Mn₂Ir₃Zn (#123), with the lattice vectors of W₂Ir₃Zn by DFT-LDA -> electronic DOS in a window of about ±0.2 eV centered on the Fermi energy 1.091 states/eV per atom, spin polarisation in the vicinity of the Fermi level 12.30 %, highest spin magnetic moment among all atomic sites 0.989 μB
MoRh₂Ga (#139) by r2SCAN meta-GGA -> electronic DOS in a window of about ±0.2 eV centered on the Fermi energy 0.737 states/eV per atom, Fermi velocity averaged over the Fermi surface 3.333 10⁵ m/s
Sr₅LaN₄ (#12) by r2SCAN meta-GGA (remark: doubtful: the average over energy may be far from the value at the Fermi level itself, and can even change the other way) -> electronic DOS in a window of about ±0.2 eV centered on the Fermi energy 0.288 states/eV per atom
Li₂NiIn (#216) by vdW-DF-cx -> electronic DOS in a window of about ±0.2 eV centered on the Fermi energy 0.480 states/eV per atom, Fermi velocity averaged over the Fermi surface 6.617 10⁵ m/s, Hill-averaged shear modulus GH 29.24 GPa, E_VRH 75.86 GPa, elastic constant C11 80.65 GPa, elastic constant C12 53.13 GPa
MnS (P63mc) by DFT-LDA (remark: not the ground state) -> electronic DOS in a window of about ±0.2 eV centered on the Fermi energy 0.446 states/eV per atom, Fermi velocity averaged over the Fermi surface 1.508 10⁵ m/s, spin polarisation in the vicinity of the Fermi level -54.68 %, highest spin magnetic moment among all atomic sites 4.202 μB [measured: ordered moment = 5 μB (wurtzite, for Mn)]
Ru3Ni2 (R-3m), on the lattice of Co3Ni2 by r2SCAN meta-GGA -> electronic DOS in a window of about ±0.2 eV centered on the Fermi energy 1.032 states/eV per atom, spin polarisation in the vicinity of the Fermi level -25.13 %, highest spin magnetic moment among all atomic sites 0.504 μB
RuNi4Al5 (P4/mmm), +1.5% uniaxial strain along [001] by r2SCAN meta-GGA -> electronic DOS in a window of about ±0.2 eV centered on the Fermi energy 0.421 states/eV per atom, energy relative to the unstrained structure 1.152 meV per atom, uniaxial stress (tension positive) 2.230 GPa
ordered Y₂Se₀.₅Te₂.₅ (#12), biaxially strained by -1.2% in the (010) plane by r2SCAN meta-GGA -> electronic DOS in a window of about ±0.2 eV centered on the Fermi energy 0.081 states/eV per atom, energy relative to the unstrained structure 2.340 meV per atom, mean in-plane stress (negative in compression) -0.907 GPa